Calculated properties

La2Pd3Ga4Al [P-4m2]; r2SCAN meta-GGA; La 5d projected DOS at the Fermi level (states/eV per La atom) 0.80; La 4f projected DOS at the Fermi level (states/eV per La atom) 0.083; Pd 4d projected DOS at the Fermi level (states/eV per Pd atom) 0.23; Ga 4s projected DOS at the Fermi level (states/eV per Ga atom) 0.033; Ga 4p projected DOS at the Fermi level (states/eV per Ga atom) 0.55; Al 3p projected DOS at the Fermi level (states/eV per Al atom) 0.22
La2Pd3GaSn4 [P-4m2]; r2SCAN meta-GGA; Sn 5p projected DOS at the Fermi level (states/eV per Sn atom) 0.30
B2 LuIr; r2SCAN meta-GGA; Lu 5d projected DOS at the Fermi level (states/eV per Lu atom) 0.12; Lu 4f projected DOS at the Fermi level (states/eV per Lu atom) 0.001; Ir 5d projected DOS at the Fermi level (states/eV per Ir atom) 0.43
V3Cr2 intermetallic [I4/mmm, #139]; r2SCAN meta-GGA; V 3d projected DOS at the Fermi level (states/eV per V atom) 0.90; Cr 3d projected DOS at the Fermi level (states/eV per Cr atom) 0.68
HfNiRhPd intermetallic [Pmmm, #47]; r2SCAN meta-GGA; Hf 5d projected DOS at the Fermi level (states/eV per Hf atom) 0.16; Ni 3d projected DOS at the Fermi level (states/eV per Ni atom) 1.01; Rh 4d projected DOS at the Fermi level (states/eV per Rh atom) 0.62; Pd 4d projected DOS at the Fermi level (states/eV per Pd atom) 0.34
La2Rh3IrSn4 intermetallic [P-4m2, #115]; r2SCAN meta-GGA; La 5d projected DOS at the Fermi level (states/eV per La atom) 0.80; La 4f projected DOS at the Fermi level (states/eV per La atom) 0.095; Rh 4d projected DOS at the Fermi level (states/eV per Rh atom) 0.54; Ir 5d projected DOS at the Fermi level (states/eV per Ir atom) 0.50; Sn 5s projected DOS at the Fermi level (states/eV per Sn atom) 0.051; Sn 5p projected DOS at the Fermi level (states/eV per Sn atom) 0.43
Nb10Sn7 intermetallic [P-31m, #162]; r2SCAN meta-GGA; Nb 4d projected DOS at the Fermi level (states/eV per Nb atom) 1.01; Sn 5s projected DOS at the Fermi level (states/eV per Sn atom) 0.013; Sn 5p projected DOS at the Fermi level (states/eV per Sn atom) 0.11
Ta2Pt9Cu intermetallic [P4/mmm, #123]; r2SCAN meta-GGA; Ta 5d projected DOS at the Fermi level (states/eV per Ta atom) 0.22; Pt 5d projected DOS at the Fermi level (states/eV per Pt atom) 0.42; Cu 3d projected DOS at the Fermi level (states/eV per Cu atom) 0.40
rubidium scandium protactinium telluride Rb3Sc2PaTe6 [C2/m, #12]; r²SCAN+rVV10; Sc 3d projected DOS at the Fermi level (states/eV per Sc atom) 1.73; Pa 6d projected DOS at the Fermi level (states/eV per Pa atom) 0.96; Pa 5f projected DOS at the Fermi level (states/eV per Pa atom) 2.24; Te 5s projected DOS at the Fermi level (states/eV per Te atom) 0.005; Te 5p projected DOS at the Fermi level (states/eV per Te atom) 0.057
Y3Mg3CuSn2 intermetallic [P-62m, #189]; r2SCAN meta-GGA; Y 4d projected DOS at the Fermi level (states/eV per Y atom) 0.58; Cu 3d projected DOS at the Fermi level (states/eV per Cu atom) 0.025; Sn 5s projected DOS at the Fermi level (states/eV per Sn atom) 0.002; Sn 5p projected DOS at the Fermi level (states/eV per Sn atom) 0.13
Pd5GeSi [P4/mmm, #123]; r2SCAN meta-GGA; Pd 4d projected DOS at the Fermi level (states/eV per Pd atom) 0.086; Ge 4s projected DOS at the Fermi level (states/eV per Ge atom) 0.042; Ge 4p projected DOS at the Fermi level (states/eV per Ge atom) 0.24; Si 3p projected DOS at the Fermi level (states/eV per Si atom) 0.18
La2NiSiN [P2_1/m, #11]; r2SCAN meta-GGA; La 5d projected DOS at the Fermi level (states/eV per La atom) 0.32; La 4f projected DOS at the Fermi level (states/eV per La atom) 0.062; Ni 3d projected DOS at the Fermi level (states/eV per Ni atom) 0.75; Si 3p projected DOS at the Fermi level (states/eV per Si atom) 0.66; N 2p projected DOS at the Fermi level (states/eV per N atom) 0.20